- orthorhombic HfTi2VSi4 in Pmm2, #25: DFT (r2SCAN) longest distance from Ti to its first shell of neighbours 3.299 Å
- orthorhombic TiGeO4 in Cmmm, #65, -1.6% biaxial strain in the (001) plane: DFT-PBE longest distance from Ti to its first shell of neighbours 1.975 Å, strain normal to the (001) plane 1.003 %
- Ba2SrTi3O9 in Cmmm, at 5 GPa: DFT-PBEsol longest distance from Ti to its first shell of neighbours 1.979 Å, change in volume -2.559 %
- orthorhombic ZrTiPb2 in Pmma, #51, +3% uniaxial strain along [100]: DFT (LDA) longest distance from Ti to its first shell of neighbours 3.360 Å, mean transverse strain -1.148 %
- monoclinic HfTi2NiSi4 in Pm, #6, at 15 GPa: DFT-PBEsol (remark: doubtful) longest distance from Ti to its first shell of neighbours 2.792 Å
- ZrGa2-type TiAl2, +2.25% uniaxial strain along [001]: DFT-PBE longest distance from Ti to its first shell of neighbours 2.987 Å, mean transverse strain -0.548 %
- orthorhombic TiNbTa2Si8 in C222, #21, -3.6% biaxial strain in the (010) plane: DFT-PBE longest distance from Ti to its first shell of neighbours 3.216 Å, strain normal to the (010) plane 2.418 %
- TiO2(B), +0.8% biaxial strain in the (001) plane: DFT-PBEsol longest distance from Ti to its first shell of neighbours 2.127 Å, strain normal to the (001) plane -0.606 %
- C49-TiSi2, -2% uniaxial strain along [010]: DFT-PBE longest distance from Ti to its first shell of neighbours 2.796 Å, mean transverse strain 0.333 %
- TiTaNbRu3 in Amm2: DFT (r2SCAN) longest distance from Ti to its first shell of neighbours 2.689 Å
- monoclinic NbWTi2O8 in Cm, #8, +0.5% biaxial strain in the (001) plane: DFT (r2SCAN) longest distance from Ti to its first shell of neighbours 2.189 Å, strain normal to the (001) plane -0.262 %
- orthorhombic HfTi3Si4 in Pmmm, #47, +4.5% biaxial strain in the (010) plane: DFT-PBE longest distance from Ti to its first shell of neighbours 2.885 Å, strain normal to the (010) plane -7.143 %
- monoclinic LiTiV2O6 in Cm, #8, -2.4% biaxial strain in the (100) plane: DFT-PBEsol longest distance from Ti to its first shell of neighbours 2.097 Å, strain normal to the (100) plane 1.914 %
- monoclinic HfTi3O8 in Cm, #8, +2% biaxial strain in the (100) plane: DFT-PBEsol longest distance from Ti to its first shell of neighbours 2.262 Å, strain normal to the (100) plane -2.448 %
- orthorhombic ZrTiSi2 in Pmn21, #31, -1.5% uniaxial strain along [100]: DFT-PBE longest distance from Ti to its first shell of neighbours 2.799 Å, mean transverse strain 0.457 %
- monoclinic HfTiO4 in P2/c, #13, +1% uniaxial strain along [001]: DFT-PBE longest distance from Ti to its first shell of neighbours 2.092 Å, mean transverse strain -0.275 %